DFT results

reaction Ir(MeCp)(chd)* → Ir(cyclo[C(CH2)CHCHCHCH])(chd)* + H* on Ir(211) precovered with 7.7 O per nm², 1.82 nm² cell, chd: 1,3-cyclohexadiene; harmonic transition-state theory on rev-vdW-DF2 (remark: this method missed its lab check on clean surfaces' barriers; may be too fast, as any rise to the separated fragments isn't counted); log10 of the reaction probability per collision from the gas (300 °C, if the layer doesn't block it) 0.0
tantalum diffusion along the CSL heterointerface of Ru(0001) and N-terminated TiN(111), matched at 16:13 surface cells, rotated by 13.9°, TiN strained by 0.3% and 0.3%; DFT-PBEsol (remark: the same calculation in r2SCAN missed its lab check; an idealized interface); segregation energy from its most stable site in bulk Ru (negative if bound) -1.98 eV
aqueous oxidation of the Si-As bond of SiH2(OH)-AsH2 (a cluster model of arsenic-doped silicon) by H2O2 with F⁻, 3 further explicit waters, etchant at 1 mol/L, its parts already together, multistep oxidation; LC-ωPBE-D3(BJ)/SMD//B3LYP-D4 (remark: this method missed its lab check); Gibbs energy of the reactant complex relative to the separated reactants (25 °C) 11.5 kJ/mol; Gibbs energy of the first transition state relative to the separated reactants (Si-F forms, 25 °C) 42.9 kJ/mol; Gibbs energy of the first intermediate relative to the separated reactants (adduct, 25 °C) 20.7 kJ/mol; Gibbs energy of the second transition state relative to the separated reactants (Si-As breaks, 25 °C) 31.0 kJ/mol; Gibbs energy of the second intermediate relative to the separated reactants (with the bond broken and a new group on the center, 25 °C) 23.2 kJ/mol; Gibbs energy of the third transition state relative to the separated reactants (As-O forms, O-O breaks and 2 H transfers, 25 °C) 100.9 kJ/mol
In-Ga-Zn oxide (amorphous, 1:4:1 metal atomic ratio), Zn atom (neighbours O at 1.88, 1.93, 2.07 and 2.08 Å; nearest metal Ga at 2.85 Å; 2.22 Å from the defect) at an O vacancy (charge +2; the missing O was bonded to 1 In, 2 Ga and 1 Zn; nearest metals Ga at 1.9 Å, Zn at 2.2 Å, In at 2.3 Å, Ga at 2.4 Å and Ga at 3.5 Å); LAK ΔSCF on r2SCAN geometries (remark: not checked against measurements; a learned potential made the glass; includes a lasting rearrangement of the glass; without the cell's charged background, about 0.2 eV higher per unit of positive charge); core-level Zn 2p binding-energy shift (relative to its element's mean in the defect-free film) 0.17 eV
reaction Si3H8* → SiH3SiHSiH3* + H* on Si-terminated PtSi(011) (axes b < a < c) precovered with 3.8 CH3 per nm², 1.58 nm² cell; RPBE//rev-vdW-DF2 (remark: the reactant is unbound in this method, so this means little); activation barrier from the adsorbed reactant 0.35 eV
wurtzite AlN (No. 186), complex of H at an interstitial site and a Mg-on-Al substitution, charge +1, spin 1/2, about Cs symmetry, nucleus: Al with 4 N at 1.89 Å, 2.9 Å from the atom with the most spin; DFT-HSE06 (remark: rough, as it's sensitive to the k-mesh; the isotropic part lacks core polarization); principal ²⁷Al hyperfine value (smallest in size) 7.46 MHz; principal ²⁷Al hyperfine value (middle in size) 7.50 MHz; principal ²⁷Al hyperfine value (largest in size) 8.81 MHz
α-quartz SiO2 (No. 154), complex of Li at an interstitial site and a N-on-O substitution, charge -1, spin 1/2, about C1 symmetry, nucleus: Si with 4 O at 1.66 to 1.74 Å, with the most spin; DFT-HSE06 (remark: this charge is never the stable one); net spin on the atom (in its Voronoi cell) 0.504 electrons; net s spin on the atom (in its PAW sphere) 0.101 electrons; net p spin on the atom (in its PAW sphere) 0.101 electrons; net d spin on the atom (in its PAW sphere) 0.028 electrons
bare TiN(100), band of the symmetric C-H stretch of CH3 bonded to Si (3 modes per cell) at the reacting site after the step SiMe3Cl → SiMe3* + Cl*, 1.2 nm² cell; rev-vdW-DF2 (remark: such values missed their lab check in r2SCAN+rVV10; the product may have lower forms); harmonic wavenumber (intensity-weighted mean) 2892 cm-1
V_O defect in amorphous In-Sn oxide, In/Sn = 9/1, mean over sites, Fermi level at the conduction band minimum, against ½O2; HSE06 (relaxed in HSE06) (remark: a learned potential made the glass; not checked against measurements); formation energy (charge +2) 1.69 eV
CoSi2 (Fm-3m), randomly placed Co atoms on Si sites, 5.8 per 100 lattice sites, or 9% of the Si sites, begun with parallel moments, atoms at rest, averaged over directions; PBEsol + Kubo-Greenwood; residual resistivity of one spin channel alone (spin parallel to the starting moments) 210 μΩ cm; residual resistivity of one spin channel alone (spin antiparallel to the starting moments) 300 μΩ cm
amorphous HfO2 with a surface fluorine density of 6.7 nm⁻², O atom (bonded to C, and to Hf of the surface; accepting an H bond from O) of intact adsorbed hexafluoroacetylacetone (enol), coverage 0.84 per nm²; r2SCAN ΔSCF on r2SCAN+rVV10 geometries (remark: its lab check passed, but had no case like this; one small patch, and a learned potential made the glass; the surface is metastable, as it has a lower form; a bond of the surface opens); core-level O 1s binding energy (from the vacuum level of the adsorbate-free surface, calibrated to one measured line) 537.20 eV; core-level O 1s binding-energy shift (relative to the substrate's own line) 1.57 eV; initial-state part of the O 1s shift (relative to the substrate's own line) 0.69 eV; final-state (screening) part of the O 1s shift (relative to the substrate's own line) 0.88 eV
the reaction SiH4* → SiH3* + H* on Ru/Si-terminated CsCl-type RuSi(110) precovered with 13.4 O per nm², 0.97 nm² cell; optB88-vdW//rev-vdW-DF2 (remark: the same calculation in rev-vdW-DF2 missed its lab check on clean surfaces' barriers; the surface itself rearranges; the layer rearranges into a lower form than its reference; it may split as it lands; the layer has a lower arrangement that the search missed; counts from the reactant's rearranged layer; the top may be too high, as its layer is in a higher form than the reactant's; may include a further rebuilding of the surface; DFT didn't follow the whole path; an earlier saddle may be higher); activation barrier from the adsorbed reactant 0.67 eV
aqueous [TiCl4(OH)(H2O)]²⁻ ion, octahedral, doublet; ωB97M-V/SMD//B3LYP-D4 with no outer waters; HOMO energy -7.648 eV; LUMO energy (may be a diffuse state) 0.658 eV; continuum solvation energy -744.1 kJ/mol; dipole moment (about the center of mass) 7.50 D
beta-Ga2O3 (No. 12), complex of Li at an interstitial site and a Be-on-Ga substitution, charge +1, spin 1/2, on the Ga site with 4 O at a mean 1.84 Å, about Cs symmetry; r2SCAN on HSE06 geometries; net spin on all the Be atoms 0.00 electrons; net spin on all the Ga atoms -0.02 electrons; net spin on all the Li atoms 0.00 electrons; net spin on all the O atoms 1.03 electrons
aqueous-phase Ti–O bond scission by HF + H3O⁺ in the TiO2 model cluster TiF3-OTi(OH)3, 3 further explicit waters, etchant at 1 mol/L, its parts already together, a path on which the metal first binds the new group; ωB97M-V/C-PCM//B3LYP-D4 (remark: this method missed its lab check; the change with temperature is unreliable; the metal has fewer neighbors than in many solids, so may react far more easily than its film; the metal may hold too few waters; ωB97M-V's barriers on metals are below measured ones; forms with a further bridge, which can be much lower, were left out); log10 of the Eyring rate per bond in s⁻¹ (80 °C, 1 mol/L of preassociated etchant) 4.3
BaF2 (111) surface, reaction Ba(CO)2* + 2 F* → Ba vacancy + BaF2(CO)2(g) at a top Ba atom (originally bonded to 7 F), 1.48 nm² cell; HSE06-D3(BJ)//r2SCAN+rVV10 (remark: not checked against measurements; a state may be metastable); desorption energy of the etch product 5.77 eV